Computed values

cubic RbGeI₃, on the lattice of CsGeI3
functional: DFT-r2SCAN
mean distance to the nearest neighbour: 3.210 Å
mean distance from the Rb site to its 12 nearest neighbours: 4.192 Å

MoSnSe₄, 2D slab
functional: DFT-PBEsol
mean distance to the nearest neighbour: 2.555 Å
height between the outermost atoms: 3.130 Å
lattice constant a: 3.446 Å
lattice constant b: 6.829 Å
mean distance from the Mo site to its 6 nearest neighbours: 2.533 Å

Ti₄Co₃Ni₅Sn₄ (P4̄3m, No. 215), on the lattice of V4Co3Ni5Sn4
functional: DFT-PBE
mean distance to the nearest neighbour: 2.593 Å
mean distance from the Ti site to its 14 nearest neighbours: 2.781 Å

YPt (Pnma, No. 62), on the lattice of YNi
functional: DFT-PBEsol
mean distance to the nearest neighbour: 2.750 Å
mean distance from the Pt site to its 2 nearest neighbours: 2.733 Å

GaS, sheet, +3.6% biaxial strain in its plane
functional: DFT-PBE
mean distance to the nearest neighbour: 2.412 Å
height between the outermost atoms: 4.518 Å
shortest distance from Ga to its first shell of neighbours: 2.412 Å
longest distance from Ga to its first shell of neighbours: 2.473 Å

Pb₂Hg₃SeTe₄ (Imm2, No. 44), +2.4% shear strain between [001] and [100]
functional: DFT-PBEsol
mean distance to the nearest neighbour: 2.809 Å
shortest distance from Te to its first shell of neighbours: 2.787 Å
longest distance from Te to its first shell of neighbours: 3.373 Å

TiTaWSi₆ (P2, No. 3), +3% uniaxial strain along [001], other dimensions held
functional: DFT-r2SCAN
mean distance to the nearest neighbour: 2.543 Å
shortest distance from W to its first shell of neighbours: 2.572 Å
longest distance from W to its first shell of neighbours: 2.828 Å

Ti₃Se₄ (C2/m, No. 12), +1.5% shear strain between [001] and [010]
functional: DFT-r2SCAN
mean distance to the nearest neighbour: 2.584 Å
shortest distance from Ti to its first shell of neighbours: 2.544 Å
longest distance from Ti to its first shell of neighbours: 2.734 Å

ZrP (P6₃/mmc, No. 194), on the lattice of ZrAs
functional: DFT-PBEsol
mean distance to the nearest neighbour: 2.674 Å
mean distance from the P site to its 6 nearest neighbours: 2.711 Å

Si₅P₆O₂₅ (R3̄, No. 148), +3.6% biaxial strain in the (0001) plane, other dimensions held
functional: DFT-PBE
mean distance to the nearest neighbour: 1.575 Å
shortest distance from Si to its first shell of neighbours: 1.606 Å
longest distance from Si to its first shell of neighbours: 1.812 Å

Zr₂PdPtGeSi (Pmm2, No. 25), on the lattice of Ti2PdPtGeSi
functional: DFT-PBE
mean distance to the nearest neighbour: 2.551 Å
mean distance from the Zr site to its 4 nearest neighbours: 2.568 Å

PdPtNi₂ (P2/m, No. 10), on the lattice of CoPtNi2
functional: DFT-PBE
mean distance to the nearest neighbour: 2.579 Å
mean distance from the Pd site to its 12 nearest neighbours: 2.592 Å